{"formula": "tetragonal La2SrS2F4", "sg": "I4/mmm", "case": "(100) surface, 6.0 Å thick film", "xc": "HSE", "calculated band-gap energy [eV]": 2.41}
{"formula": "cubic GaMn2W", "sg": "Fm-3m", "case": "(110) surface, 8.3 Å thick film", "xc": "mBEEF", "net magnetization [μ_B/atom]": 1.19}
{"formula": "Ti2HgCl4", "sg": "P-1", "case": "Br substituting for Cl (site 2 of 2), 1 in 16", "xc": "HSE06+D3(BJ)", "remark": "doubtful: it includes the strain energy of another functional's geometry", "ΔE_sub [eV]": 0.45}
{"formula": "tetragonal CuPtW", "sg": "P4/nmm", "case": "(100) surface, 6.9 Å thick film", "xc": "r²SCAN", "density of states within about 0.2 eV of the Fermi energy [states/eV per atom]": 0.622}